DFT results

The (001) surface of ZrTiSi in I4/mmm (14.7 Å film) was studied in DFT-HSE06 (remark: doubtful: it includes the strain energy of another functional's geometry), where its surface energy equals 1.84 J m⁻².
Within MACE-MPA-0 (machine-learned potential), the (101) face of Y2SiSe in I41/amd, No. 141 (film thickness 10.3 Å) is found to have a surface energy of 0.96 J m⁻².
Within DFT-HSE06, the (100) surface of Fe4Ni5 in I4/mmm (3.8 Å film) (remark: doubtful: it includes the strain energy of another functional's geometry) is found to have a surface energy of 2.11 J m⁻².
The (001) face of YAsTe in Pnma, No. 62 (film thickness 6.0 Å) was studied in DFT-HSE06 (remark: doubtful: it includes the strain energy of another functional's geometry), where its surface energy equals 1.05 J m⁻².
The (110) face of Ca3LaGe2 in Pmc21, No. 26 (film thickness 4.2 Å) was studied in DFT-PBEsol, where its surface energy equals 0.76 J m⁻².
Within mBEEF, the (110) face of WMo2Co2 in I4mm, No. 107 (film thickness 8.8 Å) (remark: doubtful: it includes the strain energy of another functional's geometry) is found to have a surface energy of 2.91 J m⁻².
The (100) face of ScFeC2 in P4/nmm, No. 129 (film thickness 8.3 Å) was studied in DFT-HSE06 (remark: doubtful: it includes the strain energy of another functional's geometry), where its surface energy equals 1.59 J m⁻².
Within DFT-HSE06, the (010) surface of TiPt2 in Immm (7.5 Å film) (remark: doubtful: it includes the strain energy of another functional's geometry) is found to have a surface energy of 2.73 J m⁻².
Within PET-OMat-S (machine-learned potential), the (010) surface of Sc2ZrCoCu2Al3 in Amm2 (5.7 Å film) is found to have a surface energy of 1.42 J m⁻².
Within DFT-PBEsol, the (100) face of Co2B in I4/mcm, No. 140 (film thickness 7.4 Å) is found to have a surface energy of 3.61 J m⁻².
The (100) face of ZrWGe in Pnma, No. 62 (film thickness 14.0 Å) was studied in DFT-HSE06 (remark: doubtful: it includes the strain energy of another functional's geometry), where its surface energy equals 3.13 J m⁻².
The (110) face of Pd2Au2Ag3 in C2/m, No. 12 (film thickness 3.7 Å) was studied in DFT (LDA) (remark: doubtful: it includes the strain energy of another functional's geometry), where its surface energy equals 1.75 J m⁻².
Within HSE12, the (010) face of Y2PdGe in Amm2, No. 38 (film thickness 3.9 Å) (remark: doubtful: it includes the strain energy of another functional's geometry) is found to have a surface energy of 1.30 J m⁻².
Within DFT-PBEsol, the (100) surface of Na2BaSiSe4 in I-42m (3.7 Å film) is found to have a surface energy of 0.36 J m⁻².
The (110) face of ZnCN2 in I-42d, No. 122 (film thickness 9.3 Å) was studied in DFT-PBEsol, where its surface energy equals 0.36 J m⁻².
Within DFT-HSE06, the (010) face of CdTe in Pbca, No. 61 (film thickness 9.2 Å) is found to have a surface energy of 0.15 J m⁻².
Within DFT-PBEsol, the (100) face of Nb4SiBi2 in I4/mcm, No. 140 (film thickness 10.5 Å) is found to have a surface energy of 1.57 J m⁻².
Within HISS, the (110) face of NbMo4 in I4/m, No. 87 (film thickness 15.0 Å) (remark: doubtful: it includes the strain energy of another functional's geometry) is found to have a surface energy of 3.67 J m⁻².
Within PET-OMat-S (machine-learned potential), the (110) face of TiTaNb2N4 in P4mm, No. 99 (film thickness 4.3 Å) is found to have a surface energy of 1.01 J m⁻².
Within DFT-r2SCAN, the (100) face of SrSeO3 in Pnma, No. 62 (film thickness 18.7 Å) is found to have a surface energy of 0.34 J m⁻².
Within DFT-r2SCAN, the (10-10) face of IrF3 in R-3c, No. 167 (film thickness 7.1 Å) is found to have a surface energy of 1.64 J m⁻².
Within DFT-HSE06, the (110) face of Fe3AlSi2 in P4/mmm, No. 123 (film thickness 3.9 Å) (remark: doubtful: it includes the strain energy of another functional's geometry) is found to have a surface energy of 1.01 J m⁻².
The (001) face of orthorhombic antiperovskite Sr3SiO (film thickness 10.6 Å) was studied in DFT-r2SCAN, where its surface energy equals 0.64 J m⁻².
Within PET-OMAD-S (machine-learned potential), the (100) surface of ScTi2PtN in I4/mcm (11.4 Å film) is found to have a surface energy of 1.93 J m⁻².
The (10-10) surface of Sc3RhPd2Ga3 in P-62m (12.6 Å film) was studied in SevenNet-0 (machine-learned potential), where its surface energy equals 1.29 J m⁻².
The (11-20) face of PdZnF6 in R-3, No. 148 (film thickness 5.0 Å) was studied in DFT-HSE06, where its surface energy equals 0.73 J m⁻².
Within BLYP, the (110) surface of MgScRhPd in F-43m (6.7 Å film) (remark: doubtful: it includes the strain energy of another functional's geometry) is found to have a surface energy of 1.03 J m⁻².
Within PET-OMat-S (machine-learned potential), the (100) surface of CaMnFeGe2 in I-4m2 (5.8 Å film) is found to have a surface energy of 1.27 J m⁻².
The (100) face of BeZnGe2As4 in I-42m, No. 121 (film thickness 13.8 Å) was studied in WC (remark: doubtful: it includes the strain energy of another functional's geometry), where its surface energy equals 1.02 J m⁻².
The (11-20) face of Y4InSnC2 in P-6m2, No. 187 (film thickness 8.9 Å) was studied in DFT-HSE06 (remark: doubtful: it includes the strain energy of another functional's geometry), where its surface energy equals 1.22 J m⁻².
The (010) face of SrPt2InSb in P21/m, No. 11 (film thickness 9.0 Å) was studied in DFT-PBEsol (remark: doubtful: the cells may differ in a second way, such as a distortion that only some of them made, so their differences needn't come from the stated change), where its surface energy equals 0.86 J m⁻².
Within HISS, the (100) face of RhCu5 in Cmmm, No. 65 (film thickness 5.5 Å) (remark: doubtful: it includes the strain energy of another functional's geometry) is found to have a surface energy of 1.65 J m⁻².